Simulation summary

Task: estimate the PET-OMAD-S (machine-learned potential) result for Li₂BaTiO₄ (#121) (+1.5% uniaxial strain along [001]).
Answer: energy relative to the unstrained structure 0.609 meV per atom and uniaxial stress σ (positive in tension) 1.008 GPa